Simulation summary

At the HSE level, Ru2IrAg (Pmmm) shows a near-Fermi-level density of states (DOS, window half-width ≈ 0.2 eV) of 0.810 states/eV per atom and an average Fermi velocity of 4.482 10⁵ m/s.

At the GGA-PBEsol level, Pd5Pb7 (I4mm) (on the lattice of Pd5Sn7) shows a lowest zone-center optical phonon frequency (negative if imaginary) of 35.55 cm^-1.

At the r²SCAN level, PtPb2 (Fm-3m) shows a calculated E_gap of 0.00 eV.

According to GGA-PBEsol, MgPt2Ga (P4/mmm) has an elastic stiffness c33 of 232.8 GPa, an elastic stiffness c44 of 73.33 GPa, a free-carrier plasma energy averaged over all directions of 7.254 eV, a free-carrier plasma energy in the ab plane of 5.921 eV, a c-axis unscreened plasma energy of 9.366 eV and a ρ × λ (directional average) of 11.49 10⁻¹⁶ Ω m².

At the HSE level, SrErIr4 (F-43m) shows a calculated E_gap of 0.00 eV.

According to PET-OMat-S (machine-learned potential), Sr2LaSi6 (P6/mmm) has an average volume per atom of 22.6 Å³/atom.

According to GGA-PBEsol, Ca3NiAl3Si2 (P-62m) has a VRH shear modulus G of 53.79 GPa, an E_VRH of 129.8 GPa, an elastic stiffness c11 of 129.9 GPa, an elastic stiffness c12 of 37.68 GPa, an elastic stiffness c13 of 48.73 GPa and an elastic stiffness c33 of 133.1 GPa.

According to rSCAN, BiInSb2Te6 (Imm2) has a near-Fermi-level density of states (DOS, window half-width ≈ 0.2 eV) of 0.441 states/eV per atom.